Simulation summary

r²SCAN+D3(BJ) gives Bi$_{4}$O$_{2}$S$_{2}$SeTe (Cm) an enthalpy of formation of -0.7 eV atom⁻¹.

r²SCAN predicts that AgZn$_{2}$Zr (Fm$\bar{3}$m) has an enthalpy of formation of -0.2 eV atom⁻¹.

GGA-PBEsol gives Hf$_{4}$Sn$_{2}$TiZr (I4/mmm) an enthalpy of formation of -0.3 eV atom⁻¹.

LDA predicts that Zr3RhGa3Ge2 (P-62m) (remark: doubtful: it includes the strain energy of another functional's geometry) has an enthalpy of formation of -0.7 eV atom⁻¹.

PET-MAD-S 1.6 (machine-learned potential) gives Cu$_{4}$Si (Cmmm) an enthalpy of formation of 0.1 eV atom⁻¹.

LDA predicts that CuInY$_{2}$ (Fm$\bar{3}$m) has an enthalpy of formation of -0.4 eV atom⁻¹.

HSE predicts that KP$_{3}$ (I4/mcm) (remark: doubtful: it includes the strain energy of another functional's geometry) has an enthalpy of formation of 0.1 eV atom⁻¹.

GAM gives N$_{4}$NbV$_{3}$ (Pmm2) (remark: doubtful: it includes the strain energy of another functional's geometry) an enthalpy of formation of -0.5 eV atom⁻¹.

HSE predicts that InAl2BP4 (R3m) (remark: doubtful: it includes the strain energy of another functional's geometry) has an enthalpy of formation of -0.3 eV atom⁻¹.

PET-OMat-S+D3(BJ) (machine-learned potential) predicts that Br$_{5}$H$_{2}$In (P1) has an enthalpy of formation of -0.7 eV atom⁻¹.

r²SCAN gives MgOSc$_{2}$Y (P4/mmm) an enthalpy of formation of -1.3 eV atom⁻¹.

BLYP gives NRuW (C2/m) (remark: doubtful: it includes the strain energy of another functional's geometry) an enthalpy of formation of 0.2 eV atom⁻¹.

SevenNet-l3i5 (machine-learned potential) gives BiF$_{6}$K$_{2}$Rb (R3) an enthalpy of formation of -2.7 eV atom⁻¹.

RPA@r²SCAN gives AlNbNi (F$\bar{4}$3m) an enthalpy of formation of -0.3 eV atom⁻¹.

LDA predicts that CuHfRh$_{2}$ (P4/mmm) has an enthalpy of formation of -0.7 eV atom⁻¹.

r²SCAN predicts that cadmium polonide (F$\bar{4}$3m) has an enthalpy of formation of -0.4 eV atom⁻¹.

rSCAN gives CaCoGaLa (F$\bar{4}$3m) (remark: not the ground state; doubtful: it includes the strain energy of another functional's geometry) an enthalpy of formation of -0.2 eV atom⁻¹.

PBEsol+D3(BJ) predicts that Hg$_{2}$Sn$_{2}$Sr (I4/mmm) (remark: doubtful: it includes the strain energy of another functional's geometry) has an enthalpy of formation of -0.4 eV atom⁻¹.

GGA-PBEsol gives ZrNbSn (I4/mmm) an enthalpy of formation of -0.5 eV atom⁻¹.

GGA-PBEsol gives AsGa$_{3}$InSb$_{3}$ (R3m) an enthalpy of formation of -0.1 eV atom⁻¹.

HSE predicts that CdHgMn2Te4 (P3m1) (remark: not the ground state) has an enthalpy of formation of -0.6 eV atom⁻¹.

SevenNet-l3i5 (machine-learned potential) gives Ca6Ge2O (Fm-3m) an enthalpy of formation of -1.0 eV atom⁻¹.

MS-B86bl predicts that MgSe$_{2}$Sn$_{3}$Te$_{2}$ (R3m) (remark: doubtful: it includes the strain energy of another functional's geometry) has an enthalpy of formation of -0.4 eV atom⁻¹.

GGA-PBEsol gives Al$_{2}$Cs$_{2}$S$_{3}$Se (Pm) an enthalpy of formation of -1.3 eV atom⁻¹.

TM predicts that Ba2PtGa (R3m) (remark: doubtful: it includes the strain energy of another functional's geometry) has an enthalpy of formation of -0.6 eV atom⁻¹.

r²SCAN-L predicts that IrRhTi$_{4}$ (P4/mmm) has an enthalpy of formation of -0.7 eV atom⁻¹.

r²SCAN+SOC gives AuRhTi (C2/c) an enthalpy of formation of -0.6 eV atom⁻¹.

r²SCAN gives LiMg$_{3}$O$_{4}$Rb (Cm) an enthalpy of formation of -2.4 eV atom⁻¹.

r²SCAN predicts that BaLaPd$_{2}$ (P4/mmm) has an enthalpy of formation of -0.7 eV atom⁻¹.

GGA-PBEsol gives RuPt5 (Cmmm) an enthalpy of formation of 0.0 eV atom⁻¹.

r²SCAN+rVV10 predicts that CoPdP (P4/nmm) has an enthalpy of formation of -0.6 eV atom⁻¹.

GGA-PBEsol gives Ag$_{3}$Cu$_{3}$La$_{4}$Pt$_{2}$ (Fmm2) an enthalpy of formation of -0.4 eV atom⁻¹.